Computed values

Q: What does r2SCAN + spin-orbit coupling give for holes in RuPSe [P21/c] (remark: The undoped crystal's own electrons and holes change the coefficient by 10 μV/K or more up to 10¹⁹ per cm³ at 600 K and up to 10²⁰ at 900 K, and the second set's often at heavier doping and lower temperature too. Those values hang on the gap, and on giving electrons and holes the same relaxation time. r2SCAN usually makes a gap too narrow. HSE06 gives these bands a gap of 0.81 eV)?
A: The Seebeck coefficient at 900 K (doping 1e+18 per cm³) is 89 μV/K, the Seebeck coefficient at 900 K (doping 1e+19 per cm³) is 135 μV/K, the Seebeck coefficient at 900 K (doping 1e+20 per cm³) is 226 μV/K and the Seebeck coefficient at 900 K (doping 1e+21 per cm³) is 117 μV/K.